Computed values

PuNd3Pr2N6 (C2/m) by r²SCAN → Fermi-level DOS including spin-orbit effects 0.35 per eV per atom
barium platinum iridium nitride (Ba$_2$PtIrN$_2$) (No. 47) by r²SCAN → Fermi-level DOS including spin-orbit effects 0.29 per eV per atom
V3W3Cr2 (Immm) by r²SCAN → Fermi-level DOS including spin-orbit effects 0.56 per eV per atom, cohesive energy with SOC 5.45 eV per atom
Sc3CoAu (Fmmm) by r²SCAN → Fermi-level DOS including spin-orbit effects 0.65 per eV per atom
tungsten chromium boride (WCr$_3$B$_4$) (No. 44) by r²SCAN → Fermi-level DOS including spin-orbit effects 0.34 per eV per atom, cohesive energy with SOC 5.75 eV per atom
Sr-Pt-Zn-Ga compound SrPtZn$_2$Ga (No. 44) by r²SCAN → Fermi-level DOS including spin-orbit effects 0.39 per eV per atom
barium platinum germanide (Ba$_2$Pt$_2$Ge) (No. 15) by r²SCAN → Fermi-level DOS including spin-orbit effects 0.39 per eV per atom
MgIr2Al2 (P4/mbm) by r²SCAN → Fermi-level DOS including spin-orbit effects 0.27 per eV per atom, cohesive energy with SOC 5.12 eV per atom
Y-Cu-Au compound YCu$_6$Au$_6$ (No. 71) by r²SCAN → Fermi-level DOS including spin-orbit effects 0.33 per eV per atom
Sr-Pt-Ga compound SrPt$_2$Ga (No. 166) by r²SCAN → Fermi-level DOS including spin-orbit effects 0.41 per eV per atom
tungsten molybdenum silicide (WMo$_2$Si$_6$) (No. 21) by r²SCAN → Fermi-level DOS including spin-orbit effects 0.007 per eV per atom
CaAuGa3 (I4mm) by r²SCAN → Fermi-level DOS including spin-orbit effects 0.33 per eV per atom
calcium nickel platinum phosphide (Ca$_2$Ni$_3$PtP$_4$) (No. 115) by r²SCAN → Fermi-level DOS including spin-orbit effects 0.48 per eV per atom, cohesive energy with SOC 4.54 eV per atom
Mg-Ir-Au compound Mg$_2$IrAu (No. 225) by r²SCAN → Fermi-level DOS including spin-orbit effects 0.35 per eV per atom
Ba2AuZn6Al (C2/m) by r²SCAN → Fermi-level DOS including spin-orbit effects 0.42 per eV per atom
clathrate-I Au$_3$Ba$_4$Si$_{20}$ by r²SCAN → Fermi-level DOS including spin-orbit effects 0.34 per eV per atom
Hf-Nb-Mn compound HfNbMn$_4$ (No. 216) by r²SCAN → Fermi-level DOS including spin-orbit effects 0.53 per eV per atom, cohesive energy with SOC 4.30 eV per atom
LaMg2Au2Sn2 (R-3m) by r²SCAN → Fermi-level DOS including spin-orbit effects 0.28 per eV per atom
thallium calcium ruthenium oxide (Tl$_2$Ca$_2$RuO$_6$) (No. 12) by r²SCAN → Fermi-level DOS including spin-orbit effects 0.15 per eV per atom
Ca-In-Bi compound CaIn$_5$Bi$_2$ (No. 55) by r²SCAN+rVV10 → Fermi-level DOS including spin-orbit effects 0.33 per eV per atom
FeK$_2$TeO$_6$ (No. 166) by r²SCAN+U → Fermi-level DOS including spin-orbit effects 0.42 per eV per atom
Ru2PtAl3 (P4/mmm) by r²SCAN → Fermi-level DOS including spin-orbit effects 0.39 per eV per atom, cohesive energy with SOC 5.57 eV per atom
Mn4WNb (P-3m1) by r²SCAN → Fermi-level DOS including spin-orbit effects 0.70 per eV per atom, cohesive energy with SOC 4.44 eV per atom
Ca-Sc-Ti-Ir compound CaScTiIr$_2$ (No. 119) by r²SCAN → Fermi-level DOS including spin-orbit effects 0.57 per eV per atom, cohesive energy with SOC 5.45 eV per atom
W$_2$Sc$_4$Ge$_3$C$_3$ (No. 15) by r²SCAN → Fermi-level DOS including spin-orbit effects 0.28 per eV per atom
Ba-Pd-Sn compound Ba$_3$Pd$_4$Sn$_2$ (No. 12) by r²SCAN → Fermi-level DOS including spin-orbit effects 0.57 per eV per atom
Ba$_4$TeAt$_4$ (No. 12) by r²SCAN+rVV10 → Fermi-level DOS including spin-orbit effects 0.48 per eV per atom
calcium gold germanide (Ca$_2$AuGe) (No. 123) by r²SCAN → Fermi-level DOS including spin-orbit effects 0.35 per eV per atom
magnesium indium telluride (MgIn$_5$Te$_8$) (No. 5) by r²SCAN+rVV10 → Fermi-level DOS including spin-orbit effects 0.29 per eV per atom
LaTiTeO6 (P-31c) by r²SCAN → Fermi-level DOS including spin-orbit effects 0.18 per eV per atom
thorium lead carbide (Th$_3$PbC$_2$) (No. 194) by r²SCAN → Fermi-level DOS including spin-orbit effects 0.46 per eV per atom
yttrium hafnium antimonide (Y$_5$HfSb$_6$) (No. 12) by r²SCAN+rVV10 → Fermi-level DOS including spin-orbit effects 0.22 per eV per atom